Computed values

monoclinic HfO₂ (P2₁/c, monoclinic), vacancy-H pair (V_O–Hᵢ), on O bonded to 3 Hf at 2.08 Å on average, magnetization 1 μB per cell at charge +2 and 0 μB per cell at charge +1, not the lowest-energy form at charge +1 / DD-r²SCAN (remark: one charge is never the lowest (negative U); the pair isn't bound at some charges; the host also self-traps holes; such values missed their lab check) / spectral width of the emission at T = 0 K (h⁺ capture, initial q = +1): 0.49 eV
GaP, Ga vacancy (V_Ga), spin-polarized, total moment 2 μB at charge state -1 and 1 μB at charge state -2 / HSE06 (remark: such values missed their lab check) / spectral width of the emission at T = 0 K (h⁺ capture, initial q = -2): 0.12 eV
baddeleyite (ZrO₂), Tc replacing Zr (Tc_Zr), spin-polarized, total moment 0 μB at charge state +3 and 1 μB at charge state +2 / HSE06 (remark: such values missed their lab check) / emission FWHM at 0 K for electron capture in charge state +3: 0.53 eV
AlN, Ge-vacancy pair (Ge_Al–V_N), net magnetization 1 μB (q = -1), 0 μB (q = -2), metastable geometry for q = -1 / DD-r²SCAN (remark: one charge is never the lowest (negative U); a lower electronic state was found; such values missed their lab check) / emission FWHM at 0 K for electron capture in charge state -1: 0.49 eV / spectral width of the emission at T = 0 K (h⁺ capture, initial q = -2): 0.47 eV
C (Fd-3m), Al on C's site next to a vacancy of C, net spin 1 μB at charge 0 and 2 μB at charge -1 / HISS (remark: such values missed their lab check) / emission FWHM at 0 K for electron capture in charge state 0: 0.07 eV / spectral width of the emission at T = 0 K (h⁺ capture, initial q = -1): 0.18 eV
hexagonal La₂O₃, Ni replacing La (Ni_La), net magnetization 2 μB (q = -1), 1 μB (q = -2), metastable geometry for q = -1 / DD-r²SCAN (remark: it has rearranged away from the named sites; the host also self-traps holes; such values missed their lab check) / spectral width of the emission at T = 0 K (h⁺ capture, initial q = -2): 0.47 eV
zinc-blende CdTe (F-43m), Pb on Cd's site, net spin 1 μB at charge +1 and 0 μB at charge 0 / DD-r²SCAN (remark: such values missed their lab check) / emission FWHM at 0 K for electron capture in charge state +1: 0.14 eV / spectral width of the emission at T = 0 K (h⁺ capture, initial q = 0): 0.12 eV
rutile (TiO₂), Cu replacing Ti (Cu_Ti), spin-polarized, total moment 1 μB at charge state -2 and 0 μB at charge state -3 / DD-r²SCAN (remark: a lower electronic state was found; depends on the cell's size; the host also self-traps holes; such values missed their lab check) / spectral width of the emission at T = 0 K (h⁺ capture, initial q = -3): 0.46 eV
ordered Hf₀.₅Zr₀.₅O₂ (Pc, monoclinic), C replacing O (C_O), at an O site coordinated by 2 Hf and 2 Zr (mean distance 2.19 Å), magnetic moment 1 μB in charge state -1 and 0 μB in charge state -2 / HSE06 (remark: one charge is never the lowest (negative U); the host also self-traps holes; such values missed their lab check) / spectral width of the emission at T = 0 K (h⁺ capture, initial q = -2): 0.49 eV
diamond cubic Si (Fd-3m), N on Si's site next to interstitial O, net spin 1 μB at charge 0 and 0 μB at charge -1 / r2SCAN (remark: such values missed their lab check) / spectral width of the emission at T = 0 K (h⁺ capture, initial q = -1): 0.18 eV
cubic CaF₂, La replacing Ca (La_Ca), spin-polarized, total moment 0 μB at charge state -1 and 1 μB at charge state -2 / DD-r²SCAN (remark: such values missed their lab check) / spectral width of the emission at T = 0 K (h⁺ capture, initial q = -2): 0.56 eV
GaAs, Mo replacing Ga (Mo_Ga), spin-polarized, total moment 1 μB at charge state 0 and 0 μB at charge state -1 / HSE06 (remark: the spin is unsure; such values missed their lab check) / spectral width of the emission at T = 0 K (h⁺ capture, initial q = -1): 0.09 eV